Crystal & Space group & Case & experiment & Functional & Work function [eV] \\
\hline
ZnAl3 & Pm-3m, cubic & (111)-oriented surface, 9.3 Å thick & - & GGA-PBE & 3.88 \\
AlAgCo4Ti2 & Cmmm, orthorhombic & (100)-oriented surface, 9.1 Å thick & - & GGA-PBEsol & 4.58 \\
diniobium carbide & - & (100) thin film, slab thickness of about 11 Å & - & r²SCAN & 3.28 \\
rocksalt indium arsenide & Fm-3m, cubic & (001)-oriented surface, 14.1 Å thick & InAs (F-43m): work function 4.55 eV (300 K, photoelectric emission) & GGA-PBEsol & 4.64 \\